Computed values

B3LYP-D4/C-PCM gives the second transition state in the aqueous cleavage of the Ge-O bond of Ge(OH)3-OSi(OH)3 (a cluster model of SiGe's oxide) by H3PO4 (3 further explicit waters, etchant at 1 mol/L, associative path; at this point: H transfer) a Ge-O distance (bond to the leaving group) of 2.012 Å and a magnitude of the imaginary frequency of 534 cm-1.
r2SCAN + transition-state theory with r2SCAN vibrations predicts that Al3Zr (I4/mmm) (0.2 at.% excess Al, D023 structure) (remark: this method missed its lab check on diffusion in compounds; a lower path may exist) has a Arrhenius activation energy at 300 °C of the net-transport (not tracer) diffusivity of Al (along c) of 3.16 eV, a log10 of the net-transport (not tracer) diffusivity of Al in cm²/s at 100 °C (along c) of -43.0, a log10 of the net-transport (not tracer) diffusivity of Al in cm²/s at 300 °C (along c) of -28.1, a log10 of the net-transport (not tracer) diffusivity of Al in cm²/s at 400 °C (along c) of -24.0, a prefactor of the net-transport (not tracer) diffusivity of Al (along c) of 0.5 cm²/s and an activation volume of the net-transport (not tracer) diffusivity of Al (along c) of 0.54 atomic volumes.
r2SCAN+rVV10 gives a C atom (bonded to 3 H and C; one of 3 alike) of gaseous triethylborane (BEt3) (isolated-molecule calculation) a bond length C-H of 1.09 Å and a bond length C-C of 1.53 Å.
LAK + Boltzmann transport with a constant mean free path predicts that L21 AlTaNi2 (r2SCAN-relaxed structure) (remark: not checked against measurements; the lattice has imaginary phonons at 295 K in one or more functionals) has a transverse orbital magnetoresistance Δρ/ρ (averaged over three axes, with field times mean free path at 100 T nm) of 0.58 %, a transverse orbital magnetoresistance Δρ/ρ (averaged over three axes, with field times mean free path at 1000 T nm) of 34 %, a longitudinal orbital magnetoresistance Δρ/ρ (averaged over three axes, with field times mean free path at 100 T nm) of 0.22 % and a longitudinal orbital magnetoresistance Δρ/ρ (averaged over three axes, with field times mean free path at 1000 T nm) of 4.0 %.
HSE06 predicts that a lanthanum-on-boron substitution (LaB) in BN (F-43m, No. 216) (chemical potentials referenced to the elemental phases) (remark: not converged with the cell's size; a hybrid suits this metal reservoir poorly; not checked against measurements) has a formation energy with Fermi level in mid gap of 13.89 eV, a most stable charge with Fermi level in mid gap of 0.00 e, a formation energy with Fermi level at valence band top (charge +2) of 12.87 eV, a formation energy with Fermi level at valence band top (charge +1) of 13.07 eV and a formation energy with Fermi level at valence band top (charge 0) of 13.89 eV.
harmonic transition-state theory on r2SCAN+rVV10//rev-vdW-DF2 gives the surface reaction N2(ad) → 2 N(ad) on Mo(110) with coadsorbed CN (5.3 nm⁻²) (periodic surface cell of 1.12 square nanometres) (remark: the same calculation in rev-vdW-DF2 missed its lab check on clean surfaces' barriers; the layer rearranges into a higher form than its reference, and a lower one may exist) a log10 of the forward rate constant in s⁻¹ (200 °C) of 3.8, a log10 of the forward rate constant in s⁻¹ (300 °C) of 5.4, a log10 of the forward rate constant in s⁻¹ (400 °C) of 6.5 and a log10 of the backward rate constant in s⁻¹ (300 °C, per site at unit coverages) of -12.5.
HISS gives interstitial H near the interface between nitrided SiO2 and the polar faces of 4H-SiC (4.9 Å into the 4H-SiC from interface 1, the Si face, (0001), of 4H-SiC against nitrided SiO2, bonded to 1 C + 1 Si at charge +1, bonded to 2 Si at charge -1) (remark: one site in one model; its depth differs with its charge; the same calculation in HSE06 missed its lab check) an effective correlation energy U (charge 0) of -1.72 eV.
HISS gives F_i in a melt-quenched a-InGaZnO4 model, dT/dt = -270 K/ps during the quench (site of a twofold-coordinated fluoride anion at charge -1, F–In distances of 2.12 and 2.21 Å, Fermi energy at the conduction band edge, with respect to ½F2) (remark: a learned potential made the glass; not checked against measurements; one site in one model) a formation energy (charge -1) of -3.92 eV.
HSE06 predicts that an aluminum-on-silicon substitution adjacent to hydrogen in an interstitial position (Al_Si–H_i) in sinoite (Si2N2O) (charge -1, spin 1/2, about C1 symmetry, nucleus: Al with 1 O at 1.71 Å and 3 N at 1.83 to 1.84 Å, part of the defect, 3.29 Å from the atom with the most spin) (remark: this charge is never the stable one) has a quadrupole coupling eQVzz/h of ²⁷Al of 2.56 MHz, a field-gradient asymmetry η of 0.36 and a net spin on the atom (in its Voronoi cell) of 0.000 electrons.
r2SCAN on r2SCAN+rVV10 geometries gives the reaction Si-Si + H2O → Si-OH + H-Si of one molecule with one Si-Si bond in amorphous SiO_x (x = 1.5) in a supercell of composition Si44O66 (minimum over the sampled bonds of this type) (remark: the same calculation in r2SCAN+rVV10 missed its lab check on reaction energies; the glass is a bond-switching model) a reaction energy (from the free gas and the empty glass, negative if favourable) of -1.30 eV.
DD-PBE0 on HSE06 geometries predicts that a vacancy of In next to a vacancy of O in bixbyite In2O3 (Ia-3) (charge 0, spin 1/2, on the In site with 6 O at a mean 2.19 Å, about C1 symmetry, nucleus: In with 6 O at 2.13 to 2.24 Å, 4.74 Å from the atom with the most spin) (remark: this charge is never the stable one; the isotropic part lacks core polarization) has an isotropic ¹¹⁵In hyperfine coupling a of -25.2 MHz and an axial ¹¹⁵In hyperfine coupling b (A∥ = a + 2b) of 1.71 MHz.
PBEsol ΔSCF on r2SCAN+rVV10 geometries predicts that a surface In atom (bonded to 3 P; 0.7 Å below the surface's top heavy atom; one of 6 alike) of clean InP(110) slab has a core-level In 3d5/2 binding-energy shift (relative to the substrate's own line) of 0.28 eV.
a collision-limit estimate on ωB97M(2)//PBE0-D3(BJ) with Lindemann falloff predicts that the gas-phase reaction Ru(CO)4 → Ru(CO)3 + CO (remark: not checked against measurements) has a log10 of an upper bound on the rate constant in s⁻¹ (300 °C, in 100 Pa of N2) of 1.6.
LAK ΔSCF on r2SCAN geometries gives an In atom (neighbours O at 2.16, 2.16, 2.22 and 2.34 Å; H at 1.74 Å; nearest metal In at 3.15 Å; 1.74 Å from the defect) at an O vacancy holding one H (charge +1; as H on metal; the missing O was bonded to 1 In and 2 Ga; nearest metals In at 1.9 Å, Ga at 2.4 Å, Ga at 2.7 Å, Zn at 3.2 Å and Zn at 3.3 Å) in amorphous InGaZnO_x (In/Ga/Zn molar ratio 2/1/1) (remark: not checked against measurements; a learned potential made the glass; without the cell's charged background, about 0.2 eV higher per unit of positive charge) a core-level In 3d binding-energy shift (relative to its element's mean in the defect-free film) of 0.05 eV.
HSE06 (partly with r2SCAN force constants) + T-matrix and Boltzmann transport gives the C vacancy in C (Fd-3m, No. 227) (net charge +2 per defect, number density 1 x 10^20/cm^3, scattering by free charge carriers excluded) (remark: the same calculation in r2SCAN missed its lab check on dopants that give free carriers; from a small supercell, whose images affect the defect strongly; a lower structure may have been missed; this charge state may not be the stable one) a reduction of the lattice thermal conductivity at 300 K of 73 % and an added thermal resistivity at 300 K of 1.0 m K/kW.
PBEsol gives Pt4 cluster adsorbed on clean ZrN(100) (not reacted with the substrate) (remark: the same calculation in r2SCAN+rVV10 missed its lab check) an energy of the heaped or upright form less the flat-lying form of -0.36 eV.
rev-vdW-DF2//r2SCAN+rVV10 predicts that H2 adsorbed on amorphous SiO2 with 4.1 OH per nm², carrying the product of O-H* + Ru(dmpd)2 → O-Ru(dmpd)* + Hdmpd (1.45 nm² periodic slab model) (remark: not checked against measurements; one patch of a glass that a learned potential made; the precursor's own reaction is doubtful; the slab has a lower form) has a molecular adsorption energy (negative if bound) of -0.51 eV.
r2SCAN predicts that a silicon vacancy adjacent to chlorine in an interstitial position (V_Si–Cl_i) in Si-I (minimum-energy configuration at every charge state) (remark: the spin is unsure) has a transition level above valence band (+1/0) of 0.47 eV, a pressure coefficient of the transition level's height above the valence band (+1/0) of 8 meV/GPa and a pressure coefficient of the transition level's depth below the conduction band (+1/0) of -25 meV/GPa.
r2SCAN gives chlorine substituted for nitrogen in a stack of orthorhombic Hf0.5Zr0.5O2 sandwiched between TiN(111) electrodes with 5.6 extra oxygen atoms per square nanometer (located in the electrode at a distance of 0.9 Å from interface #1, CN = 6 (Ti), areal concentration 6.3×10¹³ cm⁻²) (remark: one site in one model) a length of the Cl atom's shortest bond, to Ti of 2.33 Å and a Bader charge of the Cl atom of -0.91 e.
B2GP-PLYP-D3(BJ)//ωB97X-D3(BJ) gives gaseous ZrCl3(StBu) (name: (tert-butanethiolato)trichlorozirconium) (remark: not checked against measurements) a vertical ionization energy of 9.34 eV, an adiabatic ionization energy of 8.90 eV, a vertical electron affinity of 1.07 eV, an adiabatic electron affinity of 1.46 eV and an anion vertical detachment energy of 1.73 eV.
r2SCAN+rVV10 predicts that tetragonal (P42/nmc) ZrO2 with Be on 3.12% of the cation sites and compensating vacancies on 1.56% of the O sites (clamped to the polar phase's (111) plane at 0% biaxial strain, in its own lowest orientation, one quasi-random Zr31BeO63 cell) has an effective coordination number of Be of 3.9, a mean bond length of Be of 1.671 Å, an effective coordination number of Zr of 6.6, a mean bond length of Zr of 2.147 Å, an effective coordination number of O of 3.2 and a mean bond length of O of 2.122 Å.
rev-vdW-DF2 predicts that WCl* + H* → W* + HCl* on the silicon-terminated (112) surface of tetragonal WSi2 (remark: this method missed its lab check; only an estimate, as no saddle converged) has an activation barrier from the separately adsorbed reactants of 2.80 eV.
RPBE ΔSCF on r2SCAN+rVV10 geometries predicts that a C atom (bonded to 3 H and Al; one of 3 alike) of intact adsorbed AlMe3 on TiN(111) covered by 2/3 ML O + 1/3 ML OH, both on the N sites that continue the bulk lattice (adsorption density 1.08 nm⁻²) (remark: not checked against measurements; an idealized termination; the hole is probably overscreened in this small cell) has a core-level C 1s binding-energy shift (relative to C bonded to 3 H and Al in gaseous AlMe3, after adding the adsorbate-free surface's work function) of -2.42 eV.
DD-RSH-CAM + a hydrogenic model with r2SCAN's band mass predicts that a nitrogen-on-tellurium substitution (NTe) in α-GeTe (remark: spin-orbit coupling matters here, and is left out; this method missed its lab check) has a transition level above valence band (0/-1) of 0.00 eV and a transition level below conduction band (0/-1) of 0.55 eV.
PBEsol (partly with r2SCAN force constants) + T-matrix and Boltzmann transport predicts that a gold-on-silicon substitution (AuSi) in 4H-SiC (P6_3mc, No. 186) (4H phase, 1×10²⁰ defects/cm³ on Si h sites, -1 charge state, spin moment 2 μB each, excluding scattering by free carriers) (remark: the same calculation in r2SCAN missed its lab check on dopants that give free carriers; the defect's scattering is probably a little low; leaves out scattering by the defect's spin or reorientation; from a small supercell, whose images affect the defect strongly; rough, as its distortion may be an artifact of one k-point; the force constants are rough; sensitive to a small gap between the defect's levels) has a lattice thermal conductivity at 300 K (perpendicular to c) of 97.8 W/(m K) and a lattice thermal conductivity at 300 K (along c) of 90.8 W/(m K).
r2SCAN+rVV10 gives a shorted ferroelectric capacitor whose RuO2(101) electrodes meet the P4mm PbZr0.5Ti0.5O3(001) film with their O planes (11 cation planes thick, ending in PbO, ordered alloy, rutile RuO2 strained to fit the film, single domain) (remark: the same calculation in HSE06 missed its lab check; the electrode is strained by up to 5.5%; an interface reacted) an electron barrier (interface that the polarization points away from) of 1.91 eV, an electron barrier (interface that the polarization points toward) of 1.04 eV, a hole barrier (interface that the polarization points away from) of 0.91 eV and a hole barrier (interface that the polarization points toward) of 1.77 eV.
r2SCAN+rVV10 predicts that tricarbonyl(1,3-cyclohexadiene)ruthenium adsorbed on a full inhibitor layer of bis(dimethylamino)dimethylsilane (bound by SiMe2(NMe2)2 → SiC6H17N2* + ½ H2; 1.9 per nm²) on clean (0001) surface of ruthenium (1.57 nm² periodic slab model) (remark: not checked against measurements; it binds more strongly between the inhibitors) has a molecular adsorption energy (negative if bound) of -0.59 eV.
r2SCAN predicts that N-substituted m-phase Hf0.5Zr0.5O2 (P21/c) with an anion-site N fraction of 6.25% and a compensating O-vacancy fraction of 3.12% (relaxed lattice parameters and positions (zero stress), one Hf16Zr16O58N4 SQS, no configurational averaging) (remark: not checked against measurements) has a shortest edge of the pseudocubic cell of 5.154 Å, a middle edge of the pseudocubic cell of 5.197 Å and a longest edge of the pseudocubic cell of 5.325 Å.
HSE06 (partly with r2SCAN force constants) + T-matrix and Boltzmann transport predicts that a gallium-on-germanium substitution (GaGe) in zinc-blende GeSi (ordered structure, -1 charge state, defect concentration 1×10²⁰ cm⁻³, 300 K, RTA, electron-phonon scattering neglected) (remark: the same calculation in r2SCAN missed its lab check on dopants that give free carriers; the real, disordered material conducts heat much less well) has a phonon frequency (below which 50% of the heat is carried) of 2.0 THz and a phonon mean free path (below which 50% of the heat is carried) of 950 nm.
RPBE//rev-vdW-DF2 gives the reaction Ti(CH3)Cl3* → Ti(CH3)Cl2* + Cl* on Si-terminated C54-TiSi2(111) (remark: this method puts whole depositions too far uphill; a pose that displaces a surface atom is lower) a reaction energy (each species adsorbed separately) of 0.51 eV.
rev-vdW-DF2 gives the reaction AlH2(Me-amd)* → AlH(Me-amd)* + H* on Al-terminated RuAl(100) (Me-amd: N,N'-dimethylacetamidinate) (remark: this method puts whole depositions too far uphill) a reaction energy (each species adsorbed separately) of 0.55 eV.
PBEsol on r2SCAN geometries predicts that a lattice O atom given an initial recoil energy in MgO (Fm-3m, No. 225) (one simulation of a primary knock-on atom with 6 bonds to magnesium, 0 K cell of 184 atoms, launched with 67.5 eV roughly 3° off [111] and 53° from head-on toward a bonded neighbor, launch line passing 0.2 Å from the magnesium atom 3.6 Å ahead) (remark: not checked against measurements) has a potential energy over the perfect crystal's (at the trajectory's highest frame) of 45.05 eV.